| compound | case | theory | remark | result |
|---|---|---|---|---|
| beta-Si3N4 | Hf on the Si site, neutral, defect concentration 1 × 10²⁰ cm⁻³ | HSE06 (partly with r2SCAN force constants) + T-matrix and Boltzmann transport | the same calculation in r2SCAN missed its lab check; this method makes the pure crystal's conductivity far too high | mean phonon-defect scattering rate from the mass change alone (2 THz) 5.9 ns⁻¹; mean phonon-defect scattering rate from the mass change alone (3 THz) 79 ns⁻¹; mean phonon-defect scattering rate from the mass change alone (4 THz) 350 ns⁻¹; mean phonon-defect scattering rate from the mass change alone (6 THz) 150 ns⁻¹; mean phonon-defect scattering rate from the mass change alone (8 THz) 84 ns⁻¹; mean phonon-defect scattering rate from the mass change alone (12 THz) 71 ns⁻¹ |
| gaseous LaF | name: lanthanum monofluoride | ωB97X-D3(BJ) | - | Hirshfeld charge on the La atom 0.36 e; Hirshfeld charge on the F atom -0.36 e |
| amorphous SiO2 of low density | one H2O molecule, at one cell's lowest site, centred 2.69 Å from the nearest atom of the undisturbed glass, closest contact H to O 2.11 Å | r2SCAN on r2SCAN+rVV10 geometries | not checked against measurements; the glass is a bond-switching model | solution energy (from the free gas, negative if bound) -0.29 eV |
| reaction Al(CH3CH(CH2)CH3)2(Me-amd)* → Al(CH3CH(CH2)CH3)2* + Me-amd* on Al-terminated θ-CuAl2(001) | Me-amd: N,N'-dimethylacetamidinate | RPBE//rev-vdW-DF2 | the path may rise further; only an estimate, as no saddle converged; the reactant is unbound in this method, so this means little | activation barrier from the adsorbed reactant 1.05 eV |
| a-HfO2/a-InGaZnO4 interface with a nearby oxygen vacancy | 2.0 Å into the amorphous InGaZnO4 from interface 2, total charge 0, reaction: the O vacancy + H2 → 2 H on its cations | HSE06 | one path at one site in one model; not checked against measurements | energy of the initial state relative to the neutral site alone and H2 in the gas 0.71 eV; energy of the transition state relative to the neutral site alone and H2 in the gas 1.60 eV; energy of the final state relative to the neutral site alone and H2 in the gas 0.46 eV |
| gaseous SiCpH | name: (cyclopentadienyl)hydridosilicon | ωB97M-V//ωB97X-D3(BJ) | - | change in the cation's energy on relaxing from the neutral's geometry -0.99 eV; change in the anion's energy on relaxing from the neutral's geometry (the anion is rearranged) -0.30 eV |
| w-AlN | Li at an interstitial site, q = +1, defect density 1×10²⁰ cm⁻³, without phonon-carrier scattering, orientational average | HSE06 (partly with r2SCAN force constants) + T-matrix and Boltzmann transport | the same calculation in r2SCAN missed its lab check on dopants that give free carriers; the defect's scattering is probably a little low | lattice thermal conductivity at 300 K (free paths limited by boundaries to 20 nm) 30.4 W/(m K); lattice thermal conductivity at 300 K (free paths limited by boundaries to 100 nm) 71.4 W/(m K); lattice thermal conductivity at 300 K (free paths limited by boundaries to 1000 nm) 147 W/(m K) |
| OH⁻ attack on a SiH3-GeH3 cluster representing SiGe with Si–Ge bond rupture in aqueous medium | 3 added explicit waters, c(etchant) = 1 mol/L, along the associative path | ωB97M-V/SMD//B3LYP-D4 | this method missed its lab check; no saddle was found, so a constrained structure stands in for it; in ωB97M-V/SMD it lies below a neighboring minimum, so is no barrier from that side | Gibbs energy of the second transition state relative to the separated reactants (Si-Ge breaks, 25 °C) 18.4 kJ/mol |
| cubic GaAs | C at an interstitial site, charge 0, spin 1, about Cs symmetry, nucleus: As with 4 Ga at 2.43 to 2.45 Å, 3.48 Å from the atom with the most spin, mean of 4 alike | HSE06 | - | quadrupole coupling eQVzz/h of ⁷⁵As -15.5 MHz; field-gradient asymmetry η 0.70; net spin on the atom (in its Voronoi cell) 0.029 electrons; net s spin on the atom (in its PAW sphere) 0.003 electrons; net p spin on the atom (in its PAW sphere) 0.015 electrons |
| monolayer HfSe2 on monolayer GaSe in antiparallel AbbA BaC stacking | sites labeled bottom to top, uppercase for anions and lowercase for cations, strained to the same lattice parameter | rev-vdW-DF2 | not checked against measurements | electrostatic potential step (vacuum above minus below) -7.4 mV; interlayer shear mode of rigid layers 10.4 cm-1; interlayer breathing mode of rigid layers 25.8 cm-1 |
| breaking of the Si-O bond in a cluster model of SiO2, Si(OSiH3)F2-OSiH3, on reaction with HF in the aqueous phase | 4 added explicit waters, c(etchant) = 1 mol/L, along the associative path | LC-ωPBE-D3(BJ)/SMD//B3LYP-D4 | this method missed its lab check; the change with temperature is unreliable | log10 of the Eyring rate per bond in s⁻¹ (80 °C, 1 mol/L of etchant) 4.0 |
| F at the Σ7 (321)[-111] symmetric tilt grain boundary in bcc Mo | interstitial, 2.69 solute atoms per nm² | r2SCAN + Landauer transport | this method missed its lab check on pure metals' clean boundaries; may not be converged | specific resistance added to the clean boundary's 0.236 fΩ m²; specific resistance 1.00 fΩ m²; mean electron reflection probability 54.4 %; Landauer conductance per area 0.5424 ×10¹⁵ S/m² |
| gas-phase reaction Co(Me-amd)2 → Co(Me-amd)(CH3) + CH3NCNCH3 | Me-amd: N,N'-dimethylacetamidinate | PBE0-D3(BJ) | not checked against measurements; a ground state's spin is unsure | reaction enthalpy at 298 K 235.1 kJ/mol; reaction entropy at 298 K and 1 bar 206 J/(mol K) |
| amorphous In-Zn oxide (In:Zn = 1:5) | Zn atom (neighbours O at 1.93, 1.94, 2.00 and 2.05 Å; nearest metal Zn at 2.85 Å; 2.49 Å from the defect) at interstitial H (charge +1; as a hydroxyl; nearest metals Zn at 2.5 Å, Zn at 2.5 Å, Zn at 2.6 Å, Zn at 2.7 Å and Zn at 2.8 Å) | LAK on r2SCAN geometries | such values missed their lab check; a learned potential made the glass; includes a lasting rearrangement of the glass; the sign means little, as η is near 1 | quadrupole coupling C_Q of ⁶⁷Zn 14.7 MHz; field-gradient asymmetry η 0.92 |
| the reaction SiH4* → SiH3* + H* on Ru(0001) precovered with 11.8 Si per nm² | 1.02 nm² cell | RPBE//rev-vdW-DF2 | the layer has a lower arrangement that the search missed | energy of the transition state relative to the gas-phase reactant 0.42 eV |
| HfO2(-111) (monoclinic, hydroxylated, terminal OH 2.3/nm², bridging OH 2.3/nm²) | gain peak (mostly the O-H stretch of hydrogen-bonded OH bonded to two Hf; the 3rd highest in wavenumber of 3 such) in the infrared difference spectrum (after less before, reacting groups only, field normal to the surface, 20 cm-1 line width) of the step (O)2HfCl2* + H2O → (O)2HfCl(OH)* + HCl (earlier: HfCl4 binds at O-H and loses Cl as HCl, then the grafted group loses Cl as HCl to another O-H), 1.3 nm² per periodic cell | r2SCAN+rVV10 | not checked against measurements; the product may have lower forms | infrared intensity gained (per cell, as that of one line of the same height) 28 km/mol |